Computed values

Crystal	Space group	System	Functional	Result	experiment
W2Si(013)	Fddd	-	DFT-r2SCAN	specific surface energy 2.68 J m⁻²	-
ZrSi2	Cmcm	-	DFT-r2SCAN	minimum anti-site pair energy 3.83 eV	-
ilmenite-type ZnSiO3	R-3	-	DFT-r2SCAN	bulk modulus B 215 GPa	bulk modulus = 216 GPa (ilmenite, static compression XRD)
Sr2HfS4	Pbam	-	DFT-HSE06	heat of formation -2.08 eV/atom	-
Ag	Fm-3m	-	r²SCAN+rVV10	G 32 GPa; Young's modulus 89 GPa	shear modulus = 29 GPa (polycrystal, cast block, average over directions, torsion), Young's modulus = 75.8 GPa (fcc)
Y2Fe2Ga2C	C2/m	-	DFT-r2SCAN	computed electronic band gap 0.00 eV	-
Ag2Al2TeS3	C2	-	DFT-HSE06	computed E_g^dir 2.64 eV; computed band-gap energy (incl. SOC) 2.54 eV; mass density 4.35 g/cm^3; decomposition energy ΔE_d (compound minus competing phases) 40 meV atom⁻¹	-
Tl2Ir2O7	Fd-3m	(331) surface	DFT-r2SCAN	specific surface energy 1.27 J m⁻²	-
Cd4TeS3(001)	I-42m	-	r²SCAN+rVV10	specific surface energy 0.62 J m⁻²	-
CaSn3Te4(01-111)	R-3m	-	RPBE	adsorption energy of atomic hydrogen at the GGA-RPBE level 1.08 eV	-
TlCu2Te3(100)	Cc	-	r²SCAN+rVV10	specific surface energy 0.48 J m⁻²	-
YFeAl4	P21/m	-	DFT-r2SCAN	max. atomic moment 1.86 μB; magnetization 0.00 T; abs((N_↑ − N_↓)/(N_↑ + N_↓)) at E_F 0.00 %; magnetic energy difference ΔE = E_other − E_FM (lowest-energy other order) -104 meV per magnetic atom	-